HSE06 hybrid DFT predicts that the (3 3 1) surface of fluorite thoria (top layer O, then Th, from the bulk band edges) has an electron affinity of 0.1 eV.
HSE06 hybrid DFT predicts that the (100) surface of LaCrO3 (Pnma) (ending in 2 O over La, from the bulk band edges) has an electron affinity of 1.8 eV.
r²SCAN+rVV10 predicts that the (10-11) surface of rhombohedral RbHoSe2 (R-3m) (top layer half a plane of Rb, then Se, from the bulk band edges) (remark: 4f levels left out) has an electron affinity of 2.1 eV.
r2SCAN meta-GGA predicts that the (0 1 1) surface of orthorhombic CsTl (Fddd) (top layer Cs, then Cs and Cs, from the bulk band edges) has an electron affinity of 1.4 eV.
r2SCAN meta-GGA predicts that the (10-10) surface of 8H-ZnS (P63mc) (ending in Zn3S3 over Zn3S3, from the bulk band edges) has an electron affinity of 3.8 eV. In experiments on ZnS (zincblende, F-43m), the electron affinity is 3.9 eV.
r²SCAN+rVV10 predicts that the (0 1 0) surface of orthorhombic Pb3SnTe4 (Pmn2_1) (top layer Te, then Sn, from the bulk band edges) has an electron affinity of 3.7 eV.
r2SCAN meta-GGA gives the (1 0 -1) surface of monoclinic ErO(OH) (erbium oxyhydroxide) (P2_1/m) (top layer H, then O, from the bulk band edges) (remark: 4f levels left out) an electron affinity of 1.1 eV.
HSE06 hybrid DFT predicts that the (0001) surface of trigonal As2Se3 (arsenic selenide) (P-3m1) (top layer Se, then As, from the bulk band edges) has an electron affinity of 4.5 eV.
r²SCAN+U gives the (0001) surface of ilmenite-type manganese metagermanate (R-3) (top layer Mn, then 3 O, from the bulk band edges) an electron affinity of 1.9 eV.
HSE06 hybrid DFT predicts that the (1 0 0) surface of monoclinic FeAsS (iron sulfarsenide) (P2_1/c) (top layer S, then Fe, from the bulk band edges) has an electron affinity of 4.9 eV.
HSE06 hybrid DFT gives the (101) surface of BaCaV2O7 (Pnma) (ending in 2 O over Ca, from the bulk band edges) an electron affinity of 3.2 eV.
r²SCAN+rVV10 gives the (2 0 1) surface of monoclinic WO(P2O7) (C2/m) (top layer O, then 2 O, P (out of OP), half a plane of W, O (out of OP), 2 O and O, from the bulk band edges) an electron affinity of 5.3 eV.
HSE06 hybrid DFT predicts that the (10-11) surface of hexagonal CsNiI3 (P6_3/mmc) (top layer half a plane of I, then CsI, from the bulk band edges) has an electron affinity of 3.8 eV.
HSE06 hybrid DFT predicts that the (1 0 -1) surface of monoclinic LaZnB5O10 (lanthanum zinc pentaborate) (P2_1/c) (top layer O, then O, B (out of BO2), 2 O (out of BO2), O, B, BO, Zn, B and LaO3, from the bulk band edges) has an electron affinity of 1.3 eV.
r²SCAN+rVV10 gives the (0 0 1) surface of orthorhombic KP (potassium monophosphide) (P2_12_12_1) (top layer K, then P, from the bulk band edges) (remark: The ionisation energy lies outside the usual range, so it may be wrong) an electron affinity of 0.3 eV.
r2SCAN meta-GGA gives the (0 1 0) surface of monoclinic Ba2YCu5S6 (C2/m) (top layer Ba2YCu5S6, then Ba2YCu5S6, from the bulk band edges) an electron affinity of 2.9 eV.
HSE06 hybrid DFT predicts that the (1 1 0) surface of double perovskite Ba2CoMoO6 (top layer 2 O, then Ba2CoMoO2, from the bulk band edges) has an electron affinity of 3.5 eV.
HSE06 hybrid DFT gives the (3 3 1) surface of antifluorite potassium hexachloroplatinate(IV) (top layer 2 Cl (out of KCl3), then KCl (out of KCl3) and Pt, from the bulk band edges) an electron affinity of 5.0 eV.
r²SCAN+rVV10 gives the (001) surface of C8H7NdO9 (P-1) (ending in O (out of HO) over O, half a plane of C, H, H (out of HO) and HO, from the bulk band edges) (remark: 4f levels left out) an electron affinity of 4.3 eV.
HSE06 hybrid DFT gives the (1 0 0) surface of tetragonal Ca4P2Te (I-42d) (top layer half a plane of Te, then 2 Ca, from the bulk band edges) an electron affinity of 2.0 eV.
HSE06 hybrid DFT predicts that the (0001) surface of molysite (iron(III) chloride) (top layer 3 Cl, then 2 Fe, from the bulk band edges) has an electron affinity of 5.7 eV.
HSE06 hybrid DFT gives the (0 0 1) surface of monoclinic RbCrI3 (C2/c) (top layer I, then Cr, from the bulk band edges) an electron affinity of 4.2 eV.
HSE06 hybrid DFT gives the (110) surface of Ba4Ga4SnSe12 (P-421c) (ending in Se over Ga, Se and Se, from the bulk band edges) an electron affinity of 3.6 eV.
r2SCAN meta-GGA predicts that the (1 1 1) surface of monoclinic PbGe(PO4)2 (C2/c) (top layer 2 O, then Pb, from the bulk band edges) has an electron affinity of 3.3 eV.